Computed values

Task: estimate the PBEsol result for monoclinic LaYNb2O8 [#5] (+4.5% (010) biaxial strain, out-of-plane dimension fixed).
Answer: mean electron effective mass 1.30 m_e

Q: What does PBEsol give for tetragonal Li2TaNbO6 [#83] (at a pressure of 2 GPa)?
A: The calculated band gap is 2.0 eV.

Task: estimate the r²SCAN result for ZrOs [Pm-3m] (remark: without LO-TO splitting).
Answer: highest zone-center phonon frequency 183 cm-1

Q: What does optB88-vdW give for PtMn [P4/mmm] (+1% biaxial strain in the (110) plane) (remark: not the ground state)?
A: The net magnetic moment is 2.2 μB/atom.

Task: estimate the PBEsol result for RbOs2O6 β-pyrochlore (+1.5% [001] uniaxial strain).
Answer: density 7.100 g/cm³, mean distance to the nearest neighbour 2.049 Å, shortest distance from Os to its first shell of neighbours 1.907 Å, longest distance from Os to its first shell of neighbours 1.919 Å and mean transverse strain -0.422 %

Task: estimate the MACE-MPA-0 (machine-learned potential) result for Mg2HgZnO4 [Amm2].
Answer: bulk modulus 92 GPa

Task: estimate the PBE result for Sr2HfSnO6 [P4/mmm].
Answer: lattice constant a 4.135 Å, lattice constant c 8.211 Å, density 6.725 g/cm³, mean distance to the nearest neighbour 2.226 Å, shortest distance from Hf to its first shell of neighbours 2.060 Å and longest distance from Hf to its first shell of neighbours 2.067 Å

Task: estimate the PET-MAD-S 1.6 (machine-learned potential) result for trigonal CuAgB2H8 [#156].
Answer: formation energy 0.2 eV/atom

Task: estimate the PBE result for orthorhombic SnSi3Ge4 [#38].
Answer: lattice constant a 4.064 Å, lattice constant b 8.145 Å, lattice constant c 11.52 Å, density 4.300 g/cm³, mean distance to the nearest neighbour 2.453 Å and shortest distance from Ge to its first shell of neighbours 2.403 Å

Task: estimate the PBEsol result for tetragonal InSb [#123] (at a pressure of 1 GPa).
Answer: change in volume -1.874 %

Task: estimate the MACE-MPA-0 (machine-learned potential) result for trigonal Ga2AlN2P [#156].
Answer: volume 14 Å³/atom

Task: estimate the r2SCAN0 result for trigonal InGa2P3 [#156].
Answer: calculated smallest direct gap 2.856 eV

Task: estimate the r²SCAN result for tetragonal ZrCrN2 [#123] (+2.25% (001) biaxial strain, out-of-plane dimension fixed).
Answer: net magnetic moment 0.8 μB/atom

Q: What does PBE give for tetragonal TiSi2C3 [#119] (-2% isotropic strain within the (001) plane) (remark: doubtful)?
A: The static dielectric constant is 16.

Task: estimate the PBEsol result for trigonal Ni2PCl [#156].
Answer: formation energy -0.2 eV/atom

Task: estimate the vdW-DF-C09 result for Ta3NbN4O4 [Cm].
Answer: volume 13 Å³/atom

Task: estimate the LDA result for orthorhombic MnFePd3Ni3 [#47] (+2.4% strain along the [010] axis, no transverse cell relaxation).
Answer: net magnetic moment 1.2 μB/atom

Task: estimate the PBE result for monoclinic Ge3Si3N8 [#5] (+0.5% [100] uniaxial strain) (remark: doubtful).
Answer: hole mass (harmonic mean over directions) 1.422 m_e

Q: What does r²SCAN give for NbWSe2Te2 [P3m1] (remark: doubtful: it includes the strain energy of another functional's geometry)?
A: The formation energy is -0.5 eV/atom.

Q: What does PBEsol give for monoclinic GeSi2N4 [#11] (-3.6% (001) biaxial strain, out-of-plane dimension fixed) (remark: doubtful)?
A: The energy relative to the unstrained cell is 53.00 meV/atom.

Task: estimate the PBEsol result for trigonal HgZn2S3 [#156] (+1% isotropic strain within the (0001) plane).
Answer: mean electron effective mass 0.10 m_e

Q: What does GW (G₀W₀@PBE) give for tetragonal Li4SrSe2I2 [#123] (shear strain of +1.5% between the [001] and [100] directions)?
A: The calculated smallest direct gap is 3.852 eV.

Task: estimate the PBE+U result for CrFePbO5 [C2/m].
Answer: largest spin moment on one atom 3.710 μB

Q: What does PBE give for rhombohedral Mg2SiGeO6 [#146]?
A: The mean electron effective mass is 0.37 m_e.